Simulation summary

[DFT (PBEsol)] Ca2Ag3AuSi2S8 (P2, no. 3) (remark: doubtful: the cell and its end members may not have kept one structure): energy of mixing from CaAu2SiS4 and CaAg2SiS4 in the I222 structure = 4.201 meV/atom
[r2SCAN+SOC] alpha-NbPd3: density of states within about 0.4 eV of the Fermi level = 0.475 states/eV per atom
[DFT (r2SCAN)] CaYRh2 (P4/mmm), (110) surface, 7.1 Å film: surface energy = 1.34 J/m2
[r2SCAN+rVV10] NbCr2S6 (C2/m, no. 12): net magnetic moment = 0.57 μB/atom